Calculated properties

Calculations on Ga8Al3 (C2/m) with r2SCAN yield a spectral width of the indefinite-permittivity range of 0.00 eV and a mean ε2 over 800–2500 nm (interband only, no Drude term) of 93. With r2SCAN, we obtain for orthorhombic intermetallic PtCuAu (No. 63) a spectral width of the indefinite-permittivity range of 0.00 eV and a mean ε2 over 800–2500 nm (interband only, no Drude term) of 29.